optB88-vdW//rev-vdW-DF2 gives RhH(CO)₄* → Rh(CO)₄* + H* on Rh(111) already carrying 7.9 × 10¹⁴ CO/cm² (1.01 nm² surface supercell) (remark: the same calculation in rev-vdW-DF2 missed its lab check on clean surfaces' barriers; the clean surface was searched harder than the layer; only an estimate, as no saddle converged; the clean surface's value is doubtful) a transition-state energy relative to that on the clean surface, both referenced to the gas phase of 1.06 eV.

r2SCAN+rVV10 predicts that a shorted capacitor of tetragonal (P4mm) KNbO3 (001) between Au(001) electrodes (16 cation planes thick, ending in NbO2 below and KO above, fcc Au strained to fit the film, abrupt single-domain model, polarized toward the top interface) (remark: not checked against measurements; a band edge is near the Fermi level in r2SCAN+rVV10, so carriers may spill into the film) has an out-of-plane polarisation at the film centre normalised to the bulk value of 118 %.